crystal  space group  theory  birefringence magnitude  refr. index
La<sub>2</sub>Si<sub>3</sub>O<sub>9</sub>  #176  r2SCAN0, of the electrons alone, at long wavelengths  0.012  1.662
Ir<sub>3</sub>AgS<sub>6</sub>  #12  HSE06, of the electrons alone, at long wavelengths  0.319  3.024
BeGa2O4  R-3  r2SCAN, of the electrons alone, at long wavelengths  0.025  1.770
beta-MoZnO<sub>4</sub>  -  r2SCANh, of the electrons alone, at long wavelengths  0.215  2.248
GeMnO5Ti  P-1  HSE06, on the structure from r2SCAN+U, of the electrons alone, at long wavelengths  0.117  2.034
NaSbSe<sub>2</sub>  #227  r2SCAN, of the electrons alone, at long wavelengths  0.000  3.258
Sn<sub>7</sub>Ti<sub>3</sub>O<sub>20</sub>  #65  r2SCAN, of the electrons alone, at long wavelengths  0.146  2.190
LuCaB<sub>3</sub>O<sub>7</sub>  #35  r2SCAN, of the electrons alone, at long wavelengths  0.050  1.817